DFT results

CdGeCO (P3m1, no. 156) by r2SCAN meta-GGA -> density of states within about 0.2 eV of the Fermi level 0.590 states/eV per atom, mean Fermi velocity 3.150 10⁵ m/s
TiNiCuCd (P4mm, no. 99) by AM05 -> density of states within about 0.2 eV of the Fermi level 0.487 states/eV per atom, mean Fermi velocity 4.082 10⁵ m/s
ZnGeSe₂ (R3̄m, no. 166) by DFT-LDA -> density of states within about 0.2 eV of the Fermi level 0.186 states/eV per atom, mean Fermi velocity 6.234 10⁵ m/s, shear modulus (Hill average) 35.40 GPa, Young's modulus (Hill average) 92.15 GPa, elastic constant C11 124.7 GPa, elastic constant C12 53.44 GPa
RuCoSi₂ (P4/mmm, no. 123), at 9 GPa by DFT (PBE) -> density of states within about 0.2 eV of the Fermi level 0.437 states/eV per atom
WNbS₃Se, 2D form by DFT-LDA -> density of states within about 0.2 eV of the Fermi level 0.527 states/eV per atom
Ta₃As₅ (Pmmm, no. 47) by r2SCAN meta-GGA -> density of states within about 0.2 eV of the Fermi level 0.510 states/eV per atom
cubic Rb₃Bi, +1.6% uniaxial strain along [110] by RPBE -> density of states within about 0.2 eV of the Fermi level 0.049 states/eV per atom, energy relative to the unstrained cell 0.492 meV/atom, uniaxial stress, positive in tension 0.173 GPa
YB₂ (yttrium diboride) (P6/mmm, no. 191), on the lattice of MgB2 by DFT-LDA -> density of states within about 0.2 eV of the Fermi level 0.417 states/eV per atom, mean Fermi velocity 5.554 10⁵ m/s
face-centered cubic palladium by DFT (PBEsol) -> density of states within about 0.2 eV of the Fermi level 2.148 states/eV per atom, mean Fermi velocity 2.949 10⁵ m/s, shear modulus (Hill average) 53.56 GPa, Young's modulus (Hill average) 148.0 GPa, elastic constant C11 248.2 GPa, elastic constant C12 187.3 GPa; vs lab value: shear modulus = 43 GPa (polycrystal), Young's modulus = 124 GPa (298 K), C11 = 227.1 GPa (single crystal, 300 K), C12 = 177.1 GPa (single crystal, 293 K, ultrasonic)
PbSrTa₂O₆ (P4/mmm, no. 123), on the lattice of BaSrTa2O6 by r2SCAN meta-GGA -> density of states within about 0.2 eV of the Fermi level 0.373 states/eV per atom
LuCoMnO₄ (R3m, no. 160), -3% biaxial strain in the (0001) plane by WC -> density of states within about 0.2 eV of the Fermi level 0.292 states/eV per atom, spin polarisation near the Fermi level -77.72 %, largest spin moment on one atom 3.558 μB
Au₂O₂Se (I4/mmm, no. 139), on the lattice of Bi2O2Se by DFT-LDA (remark: doubtful) -> density of states within about 0.2 eV of the Fermi level 0.652 states/eV per atom